crystal & space group & case & theory & remark & result & experiment \\
\hline
Ti2CrRu & Fm-3m & - & SevenNet-l3i5 (machine-learned potential) & - & enthalpy of formation -0.44 eV atom⁻¹ & - \\
Sr2ScAuO6 & Fm-3m & - & PBEsol & without LO-TO splitting & highest optical phonon frequency at Γ 790 cm⁻¹ & - \\
C20H12N4S4 & C2/c & at 2 GPa & r2SCAN+D3(BJ) & - & maximum first-shell S–neighbour separation r_max 1.733 Å; dilatation ΔV/V -10.49 % & - \\
Ti3FePdNi3 & P4mm & - & r2SCAN & doubtful & volume 13.3 Å3/atom & - \\
Rb3K2CuAsP & R-3m & R-3m order with 0% unlike pairs & PBEsol & - & relative energy vs. R3m ordering 0.838 meV per atom & - \\
BaTiO3 & Amm2 & +1.8% shear strain between [001] and [010] & HISS+SOC & - & theoretical direct gap E_g,dir 5.006 eV & unstrained BaTiO3 (tetragonal, P4mm): smallest direct gap = 3.13 eV (single crystal, 298 K, from k^2 extrapolation, optical absorption edge) \\
TiCo4Al3 & I4/mmm & - & PBEsol & - & enthalpy of formation -0.61 eV atom⁻¹ & - \\
C10H24P2O4 & C2/m & - & rVV10 & doubtful & harmonic mean of the directional hole effective masses 3.121 m₀ & - \\
TiPt2S2Se4 & P-3m1 & - & LDA & doubtful: it includes the strain energy of another functional's geometry & enthalpy of formation -0.70 eV atom⁻¹ & - \\
ilmenite-type MgGeO3 & R-3 & -1.5% uniaxial strain along [1-100] & optPBE-vdW & - & CBM effective mass 0.34 m₀ & - \\
Na2SiMoN4 & I-4 & - & HSE06 & - & ρ 3.478 g/cm^3; average nearest-neighbor distance 1.936 Å; unit cell dimension a 5.169 Å; unit cell dimension c 8.080 Å; ⟨d_NN⟩ (Si site, 4-fold coordination) 1.732 Å & - \\
trigonal Se & P3121 & +0.75% shear strain between [0001] and [1-100] & r2SCAN+D3(BJ) & doubtful: it relaxed to a cell whose proportions differ from the given one's by over 8% & strain energy 0.112 meV per atom; stress in shear 0.166 GPa & - \\
LaInBi2 & P6/mmm & - & MACE-MPA-0 (machine-learned potential) & - & arithmetic mean of the Voigt and Reuss shear moduli 15.62 GPa; E_Hill 42.02 GPa; second-order elastic constant C11 61.64 GPa; second-order elastic constant C12 35.54 GPa; second-order elastic constant C13 33.33 GPa; second-order elastic constant C33 80.31 GPa & - \\
GaAl4P4As & R3m & +3.6% shear strain between [0001] and [11-20] & GFN1-xTB (tight binding) & - & strain energy 2.764 meV per atom; stress in shear 1.136 GPa & - \\
Co3IrGe4 & C2/m & - & PBEsol & - & Debye temperature from elastic constants 389.0 K & - \\
Nb3VMoC5 & Cm & - & r2SCAN & - & volume 10.7 Å3/atom & - \\
KNbS3 & Amm2 & -1.2% uniaxial strain along [001] & LDA & - & volume 21.9 Å3/atom & - \\
MnAl6 & Cmcm & +3.6% shear strain between [001] and [100] & PBEsol & - & density of states within about 0.4 eV of the Fermi energy 0.349 states/eV per atom; strain energy 3.472 meV per atom; stress in shear 2.056 GPa & - \\
TiWO5 & Cm & - & HSE06 & - & theoretical band gap E_g 2.22 eV & - \\
TiMnPtZn & I-4m2 & - & PBEsol & - & magnetic moment per atom 0.00 μB/atom & - \\
Mo3MnGa2C2 & P3m1 & - & BEEF-vdW & doubtful: it includes the strain energy of another functional's geometry & enthalpy of formation -0.14 eV atom⁻¹ & - \\
TiRhCoIn & I-4m2 & - & LDA & - & magnetic moment per atom 0.00 μB/atom & - \\
CaIn5O8 & F-43m & at 5 GPa & r2SCAN & - & density of states within about 0.4 eV of the Fermi energy 0.084 states/eV per atom & - \\
RuCu3Al5 & I-4m2 & +1.2% uniaxial strain along [100] & PBEsol & - & density of states within about 0.2 eV of the Fermi energy 0.473 states/eV per atom; strain energy 0.891 meV per atom; uniaxial stress (tension positive) 1.521 GPa & - \\